Computed values

We ran PBEsol on RbTl3Ta2S2Br10 (space group Pmm2, #25) (remark: doubtful: the cell and its end members may not have kept one structure) and found that its excess enthalpy over a mechanical mixture of I4mm Tl2TaSBr5 and I4mm Rb2TaSBr5 is 1.163 meV/atom. When Rb3TlTa2S2Br10 (space group Pmm2, #25) is calculated with vdW-DF3-opt2 (remark: doubtful: it includes the strain energy of another functional's geometry), the excess enthalpy over a mechanical mixture of I4mm Tl2TaSBr5 and I4mm Rb2TaSBr5 is 0.616 meV/atom.